clean wz-ZnO(10-10) surface, surface Zn atom (bonded to 3 O, and to Cl of the adsorbate; level with the adsorbate-free surface's top heavy atom) beside reacted BCl3 (split into BCl2 (on O and Zn) and Cl (on Zn)), adsorbate coverage of 0.75 per nm² by HSE06 ΔSCF on r2SCAN+rVV10 geometries (remark: its lab check passed, but had no case like this; its calibration, in a metal, may not carry over; other products may be lower) → Zn 2p3/2 BE (vs. E_vac of the adsorbate-free surface, one-point calibration to experiment) 1026.47 eV